{"compound": "geversite (PtSb2)", "method": "r2SCAN", "total magnetic moment per atom [μB per atom]": 0.0}
{"compound": "Lu3Ni8Al", "space_group": "P63/mmc", "method": "r2SCAN", "cell volume per atom [Å³ per atom]": 14}
{"compound": "Ca2MnF6", "space_group": "P42/mnm, #136", "method": "r2SCAN+U", "B_0 [GPa]": 79}
{"compound": "chalcopyrite AgInS2", "space_group": "I-42d, #122", "method": "r2SCAN", "modulus of rigidity [GPa]": 15, "Young's modulus [GPa]": 41}
{"compound": "Nd2Ni5Rh5", "space_group": "Pmmm, #47", "method": "r2SCAN", "B_0 [GPa]": 175}
{"compound": "CsCl-type ScCd", "method": "r2SCAN", "density ρ [g/cc]": 5.99, "formation energy ΔE_cp relative to the most competing phases [meV atom⁻¹]": -66, "cohesive energy per atom [eV/atom]": 2.87, "total density of states (TDOS) at E_F [per eV per atom]": 0.80}
{"compound": "tetragonal spinel LiZnNbO4", "space_group": "P4322, #95", "method": "HSE06", "formation energy from the elements [eV/atom]": -2.3}
{"compound": "Zn8WP8Se7S16", "space_group": "Cm", "system": "no spin", "method": "r2SCAN+D4", "density ρ [g/cc]": 3.92}
{"compound": "RbV3O8", "space_group": "P21/m, #11", "method": "r2SCAN", "modulus of rigidity [GPa]": 17, "Young's modulus [GPa]": 43}
{"compound": "Hf4NbN5", "space_group": "R3m, #160", "method": "r2SCAN", "modulus of rigidity [GPa]": 171, "Young's modulus [GPa]": 427}
{"compound": "Sc3Ge2", "space_group": "P4/mbm, #127", "method": "r2SCAN", "cell volume per atom [Å³ per atom]": 20}
{"compound": "Ag2HgGeTe2S2", "space_group": "C2, #5", "system": "lithium interstitial defect", "method": "the study of a defect (r2SCAN+rVV10, against HSE06's band edges)", "defect formation energy at mid-gap under the most favorable growth conditions [eV]": 0.49, "midgap interstitial formation energy E_form relative to the elemental phase [eV]": -1.69}